Simulation summary

Q: What does HSE06 give for the point defect H_i in orthorhombic SrY2O4 in Cmcm, #63?
A: The trap level Et − Ev (1+/1−) is 4.04 eV and the trap depth Ec − Et (1+/1−) is 0.66 eV.

Q: What does r2SCAN give for the (100) surface of Mg4RhCu in I422 (ending in half a plane of RhCu over 2 Mg)?
A: The E_surf is 1.31 J m-2.

Task: estimate the r2SCAN result for a random alloy of LaLu0.5Sc0.5O3 in Pnma.
Answer: average Lu–O nearest-neighbor distance 2.20 Å and average Sc–O nearest-neighbor distance 2.12 Å

Q: What does r2SCAN give for the neutral point defect Va_Co in rhombohedral Fe4CoGa2 in R-3m, #166 (μ_Co at the Co-rich limit)?
A: The unrelaxed defect formation energy is 0.88 eV and the net moment change is -1 μ_B.

Q: What does r2SCAN give for the (11-1) surface of CoIn2 in P-1 (ending in In over Co)?
A: The E_surf is 0.77 J m-2.

Q: What does r2SCAN with HSE06 band edges give for the point defect Zn_Cu in monoclinic KCu3Te2 in C2/m, #12 (Wyckoff site 4i, x = 0.09, y = 0, z = 0.41)?
A: The emission bandwidth at 300 K for hole capture by a center of charge 0 is 0.26 eV.

Q: What does r2SCAN give for a configurationally random alloy of Ca0.25Y0.75Mn2Ge2 in I4/mmm, #139?
A: The average Ca–Mn nearest-neighbor distance is 3.42 Å, the average Ca–Ge nearest-neighbor distance is 3.17 Å, the average Y–Mn nearest-neighbor distance is 3.41 Å and the average Y–Ge nearest-neighbor distance is 3.16 Å.

Q: What does PBE0 give for the Ge_Ga-C_O complex in β-Ga2O3 in C2/m, #12 (remark: the host may rearrange around C_O–Ge_Ga(+7); C_O–Ge_Ga(+7) may not be converged; C_O–Ge_Ga(+5) may not be converged; the host may rearrange around C_O–Ge_Ga(+5))?
A: The trap level Et − Ev (7+/5+) is 1.27 eV.